DFT results

## amorphous InGaZnO4 with a low mass density of 5.53 g cm⁻³, O atom (bonded to 2 Ga and 1 Zn; 2.67 Å from the defect) at interstitial H (charge -1; as H on metal; nearest metals In at 1.8 Å, In at 2.3 Å, Ga at 3.2 Å, Zn at 3.5 Å and Ga at 3.5 Å)
LAK on r2SCAN geometries results
remark: such values missed their lab check; a learned potential made the glass; usually not the lowest form at this charge
¹⁷O NMR quadrupolar coupling parameter C_Q: 4.77 MHz